Simulation summary

monoclinic Pt2SSe2Te [P2_1], two-dimensional (2D) nanosheet, 1 layer by HSE12+SOC (remark: doubtful) -> EA 3.7 eV
hexagonal In3AlO6 (11-20) surface [P-6m2], 5.1 Å film by LDA -> EA 5.2 eV
orthorhombic Ag2GeS2Se (110) surface [Cmc2_1], 6.0 Å film by HSE06 -> EA 3.7 eV
tetragonal GaAs (100) surface [P4_2/mnm], 10.4 Å film by HSEsol -> EA 3.9 eV [experiment: GaAs (F-43m): electron affinity 4 eV (single crystal, (100) face, photoemission yield spectroscopy)]
Ga2Al2P3As [P3m1], (11-20) surface, 3.9 Å film by PBEsol -> EA 3.9 eV
double perovskite Ca2MgWO6 (010) surface, 8.3 Å film by HSE06 -> EA 2.9 eV
K2NiO2, (110)-oriented film, about 11 Å thick by PBEsol -> EA 3.1 eV
monoclinic Zn2WO4 (001) surface [C2/c], 8.7 Å film by WC (remark: doubtful: the cells may differ in a second way, such as a distortion that only some of them made, so their differences needn't come from the stated change) -> EA 3.3 eV
tetragonal Ge3Si (110) surface [I-42d], 7.9 Å film, hydrogen-capped by HISS -> EA 3.0 eV
orthorhombic LuFeO3 (100) surface, 5.5 Å film by r2SCAN+rVV10 -> EA 4.1 eV
monoclinic SbSeCl [C2/m], two-dimensional (2D) nanosheet, 1 layer by PBEsol+D3(BJ) -> EA 4.9 eV
orthorhombic Rb3AuSn4 (100) surface [Pmmn], 14.1 Å film by LDA -> EA 2.4 eV
monoclinic CdHg2Te3 (010) surface [Cc], 13.8 Å film by r²SCAN -> EA 4.4 eV
Pt3TeS4Se, two-dimensional (2D) nanosheet by r2SCAN+SOC (remark: doubtful) -> EA 4.0 eV
Ca2CdAs2 [Cmc21], (010) surface, 16.2 Å film by GAM -> EA 2.7 eV
monoclinic YbH2O2Cl (010) surface [P2_1/m], 5.3 Å film by HSE06 (remark: doubtful; 4f levels left out) -> EA 2.5 eV
hexagonal Ga2TeSe [P6_3mc], two-dimensional (2D) nanosheet, 1 layer by r²SCAN (remark: doubtful) -> EA 4.0 eV
monoclinic CdSbO2Cl (110) surface [P2_1/m], 6.6 Å film by r²SCAN -> EA 3.6 eV
KNaZnO2 [C2/c], (001) surface, 8.9 Å film by HSE12 -> EA 1.4 eV
monoclinic Hf2SnSe6 [C2/m], two-dimensional (2D) nanosheet, 2 layers by r2SCAN+D3(BJ) -> EA 5.5 eV
trigonal SrMg5P4 (11-20) surface [P-3m1], 6.3 Å film by HISS -> EA 3.1 eV
AgInS2 [Pna21], (100) surface, 10.5 Å film by vdW-DF2 -> EA 5.2 eV
tetragonal ScZrTaO6 (100) surface [P4_2nm], 4.8 Å film by HISS+SOC -> EA 3.2 eV
Rb2NaAs [P63/mmc], (10-10) surface, 9.3 Å film by HSE06 -> EA 2.1 eV